Calculations on FeBr₂(CO)(g) dissociating to FeBr₂(g) and CO(g) with PBE0-D3(BJ)//ωB97X-D3(BJ) (remark: not checked against measurements) yield an energy required to break the bond at T = 0 K of 0.61 eV.

Calculations on C₂F₃(g) dissociating to CF₂(g) and CF(g) (parent molecule: trifluorovinyl radical) with PBE0-D3(BJ)//ωB97X-D3(BJ) (remark: not checked against measurements) yield an energy required to break the bond at T = 0 K of 3.17 eV.

Calculations on the gas-phase dissociation Rh(hfac)(CO) → Rh(CO) + hfac (hfac: hexafluoroacetylacetonato) with r2SCAN-D4//ωB97X-D3(BJ) (remark: not checked against measurements) yield an energy required to break the bond at T = 0 K of 3.92 eV.

With r2SCAN-D4//ωB97X-D3(BJ), we obtain for AlCl₃(AsH₃)(g) dissociating to AlCl₃(g) and AsH₃(g) (remark: not checked against measurements) an energy required to break the bond at T = 0 K of 0.63 eV.

Calculations on InCl₂(OH₂)(g) dissociating to InCl₂(g) and H₂O(g) with PBE0-D3(BJ)//ωB97X-D3(BJ) (remark: not checked against measurements) yield an energy required to break the bond at T = 0 K of 0.59 eV.

With r2SCAN-D4//ωB97X-D3(BJ), we obtain for the gas-phase dissociation Mo(CO)4(PMe3) → Mo(CO)3(PMe3) + CO (remark: not checked against measurements) an energy required to break the bond at T = 0 K of 1.81 eV.

With r2SCAN-D4//ωB97X-D3(BJ), we obtain for the gas-phase dissociation HfCl3(acac) → HfCl3 + acac (acac: acetylacetonato) (remark: not checked against measurements) an energy required to break the bond at T = 0 K of 5.50 eV.

Calculations on the gas-phase dissociation NH2I → NH2 + I with B2GP-PLYP-D3(BJ)//ωB97X-D3(BJ) (remark: not checked against measurements) yield an energy required to break the bond at T = 0 K of 1.73 eV.